- amorphous In-Ga-Zn oxide (In:Ga:Zn = 3:2:1), Ga atom (bonded to 4 O and 1 H; to 4 O without the defect; 1.72 Å from the defect) at an O vacancy holding one H (charge +1; as H on metal; the missing O was bonded to 1 In, 1 Ga and 1 Zn; nearest metals Ga at 1.8 Å, Zn at 1.9 Å, In at 2.3 Å, Ga at 3.2 Å and Ga at 3.5 Å): DFT-r2SCAN (remark: such values missed their lab check; a learned potential made the glass) quadrupole coupling C_Q of ⁷¹Ga 14.9 MHz, field-gradient asymmetry η 0.17